DFT results

formula  space group  system  functional  result
Al4C2SeS  I-4  B on C's site, site 2c at 0 0.5 0.25  r²SCAN with HSE06 band edges  number of unpaired electrons (q = +2) 3; number of unpaired electrons (q = +1) 2; number of unpaired electrons (q = 0) 1; number of unpaired electrons (q = -1) 0.00
Ni0.75Pd0.25Ge  Pnma  random alloy  DFT-r2SCAN  energy of mixing 20.3 meV per atom; solid-solution interaction parameter W 0.217 eV per shared site; density 8.47 g/cc; departure of the cell volume from Vegard's law (positive if larger) 0.5 %